Calculated properties

Formula & Symmetry & System & Theory & Remark & Specific surface energy [J/m^2] \\
\hline
(10$\bar{1}$0) Al$_{3}$Pd$_{2}$PtZr$_{3}$ surface & P$\bar{6}$2m, no. 189 & 17.9 Å film & r²SCAN+SOC & - & 1.98 \\
(110) AlTlFr$_{2}$F$_{6}$ surface & Fm$\bar{3}$m, no. 225 & 12.9 Å film & r²SCAN+D3(BJ) & - & 0.39 \\
aluminum telluride (Al$_{2}$Te$_{3}$) & Cc, no. 9 & (010)-oriented surface, 6.3 Å film & PBEsol & - & 0.34 \\
(100) CuUSb$_{2}$ surface & P4/nmm, no. 129 & 6.4 Å film & SevenNet-l3i5 (machine-learned potential) & - & 0.81 \\
CoNiCu2 & P-6m2 & (11-20) surface, 6.2 Å film & HISS & doubtful: it includes the strain energy of another functional's geometry & 0.92 \\
(010) Al$_{2}$GaCuRh$_{2}$Hf$_{3}$ surface & Amm2, no. 38 & 6.2 Å film & HSE06 & doubtful: it includes the strain energy of another functional's geometry & 2.32 \\
Rh3Pd & I4/mmm & (100) surface, 7.6 Å film & LDA & doubtful: it includes the strain energy of another functional's geometry & 2.79 \\
(010) In$_{2}$Hf surface & Cmmm, no. 65 & 20.2 Å film & rMS-RPBEl & doubtful: it includes the strain energy of another functional's geometry & 1.13 \\
(100) SnTe$_{5}$ surface & P2/m, no. 10 & 11.0 Å film & PBEsol & - & 0.34 \\
(110) Al$_{2}$InAs$_{3}$ surface & Cmc2$_{1}$, no. 36 & 12.3 Å film & r²SCAN+SOC & doubtful: it includes the strain energy of another functional's geometry & 0.66 \\
(110) RbPS$_{3}$ surface & Immm, no. 71 & 16.1 Å film & r²SCAN & - & 0.09 \\
(001) MoScO$_{4}$F surface & C2/m, no. 12 & 14.8 Å film & HISS & doubtful: it includes the strain energy of another functional's geometry & 0.42 \\